Computed values

gaseous Ti(OMe)3, name: trimethoxotitanium
functional: B2GP-PLYP-D3(BJ)//ωB97X-D3(BJ)
remark: not checked against measurements; more diffuse functions might bind the anion more
EA_adiab: -0.03 eV
E(neutral) − E(anion) at the anion's equilibrium geometry: 0.08 eV

gaseous TiCl2(NH3), name: amminedichlorotitanium
functional: PBE0-D3(BJ)//ωB97X-D3(BJ)
remark: not checked against measurements; a ground state's spin is unsure
EA_adiab: 0.50 eV
E(neutral) − E(anion) at the anion's equilibrium geometry: 0.54 eV

gaseous Hf(vinyl)(OMe)3, name: trimethoxo(vinyl)hafnium
functional: PBE0-D3(BJ)//ωB97X-D3(BJ)
remark: not checked against measurements; the ion is at best metastable
EA_adiab: -0.48 eV
E(neutral) − E(anion) at the anion's equilibrium geometry: 0.58 eV

gaseous CF2OCFCF2
functional: ωB97M-V//ωB97X-D3(BJ)
remark: not checked against measurements
EA_adiab: 2.25 eV

gaseous P(OH)2, name: dihydroxophosphorus
functional: r2SCAN-D4//ωB97X-D3(BJ)
remark: not checked against measurements; a ground state's spin is unsure
electron affinity (adiabatic, anion in loosely held pieces): 0.70 eV
VDE of the anion (dissociated into weakly bound fragments): 2.01 eV

gaseous Ni(EtCp), name: (ethylcyclopentadienyl)nickel
functional: B2GP-PLYP-D3(BJ)//ωB97X-D3(BJ)
remark: not checked against measurements; a ground state's spin is unsure
EA_adiab: 0.69 eV
E(neutral) − E(anion) at the anion's equilibrium geometry: 0.91 eV

gaseous LaCl2(NH3), name: amminedichlorolanthanum
functional: ωB97M-V//ωB97X-D3(BJ)
remark: not checked against measurements
EA_adiab: 0.88 eV

gaseous BH, name: boron monohydride
functional: B2GP-PLYP-D3(BJ)//ωB97X-D3(BJ)
remark: not checked against measurements; more diffuse functions might bind the anion more
EA_adiab: 0.15 eV
E(neutral) − E(anion) at the anion's equilibrium geometry: 0.14 eV

gaseous SnH2(NHtBu), name: (tert-butylamido)dihydridotin
functional: ωB97M-V//ωB97X-D3(BJ)
remark: not checked against measurements
EA_adiab: 1.86 eV

gaseous HNSi, name: iminosilylene
functional: PBE0-D3(BJ)//ωB97X-D3(BJ)
remark: this method's mean absolute error is over its lab check's limit; more diffuse functions might bind the anion more; the ion is at best metastable
EA_adiab: -0.08 eV

gaseous SbClI, name: chloroiodoantimony
functional: ωB97M-V//ωB97X-D3(BJ)
remark: not checked against measurements; a ground state's spin is unsure
EA_adiab: 1.99 eV

gaseous CH3CH2CH
functional: ωB97M-V//ωB97X-D3(BJ)
remark: not checked against measurements; a ground state's spin is unsure
EA_adiab: 0.54 eV

gaseous BMe2(StBu), name: (tert-butanethiolato)dimethylborane
functional: ωB97M-V//ωB97X-D3(BJ)
remark: not checked against measurements; the ion is at best metastable
EA_adiab: -0.63 eV
E(neutral) − E(anion) at the anion's equilibrium geometry: 0.25 eV

gaseous SiH2(nPr), name: dihydrido(propyl)silicon
functional: r2SCAN-D4//ωB97X-D3(BJ)
remark: this method's mean absolute error is over its lab check's limit
EA_adiab: 1.10 eV

gaseous IrH(PF3), name: hydrido(trifluorophosphine)iridium
functional: PBE0-D3(BJ)//ωB97X-D3(BJ)
remark: not checked against measurements; includes a large, rough spin-orbit shift
EA_adiab: 2.20 eV

gaseous CF3CH2OH, name: 2,2,2-trifluoroethanol
functional: ωB97M-V//ωB97X-D3(BJ)
remark: not checked against measurements; the ion is at best metastable
electron affinity (adiabatic, anion in loosely held pieces): -0.32 eV

gaseous BCl(OH2), name: aquachloroboron
functional: ωB97M-V//ωB97X-D3(BJ)
remark: not checked against measurements; the ion is at best metastable
EA_adiab: 0.30 eV
E(neutral) − E(anion) at the anion's equilibrium geometry: 0.61 eV

gaseous InBr2(thf), name: dibromo(tetrahydrofuran)indium
functional: ωB97M-V//ωB97X-D3(BJ)
remark: not checked against measurements
EA_adiab: 2.86 eV

gaseous ZnEt(NHtBu), name: (tert-butylamido)(ethyl)zinc
functional: B2GP-PLYP-D3(BJ)//ωB97X-D3(BJ)
remark: not checked against measurements; the ion is at best metastable
EA_adiab: -0.34 eV
E(neutral) − E(anion) at the anion's equilibrium geometry: 0.36 eV

gaseous Mo(O2CH), name: (formato)molybdenum
functional: r2SCAN-D4//ωB97X-D3(BJ)
remark: not checked against measurements; a ground state's spin is unsure
EA_adiab: 1.05 eV
E(neutral) − E(anion) at the anion's equilibrium geometry: 1.63 eV

gaseous CH3CH2CO
functional: ωB97M-V//ωB97X-D3(BJ)
remark: not checked against measurements
EA_adiab: 0.40 eV

gaseous GaMe(OH2), name: aqua(methyl)gallium
functional: B2GP-PLYP-D3(BJ)//ωB97X-D3(BJ)
remark: not checked against measurements; more diffuse functions might bind the anion more; the ion is at best metastable; a dipole-bound anion wouldn't show in this basis
electron affinity (adiabatic, anion in loosely held pieces): 0.01 eV

gaseous BEt2Cl, name: chlorodiethylborane
functional: r2SCAN-D4//ωB97X-D3(BJ)
remark: not checked against measurements; the ion is at best metastable
EA_adiab: -0.16 eV
E(neutral) − E(anion) at the anion's equilibrium geometry: 0.70 eV

gaseous LaF2, name: lanthanum difluoride
functional: r2SCAN-D4//ωB97X-D3(BJ)
remark: not checked against measurements; the ion may have a lower form
EA_adiab: 0.69 eV
E(neutral) − E(anion) at the anion's equilibrium geometry: 0.81 eV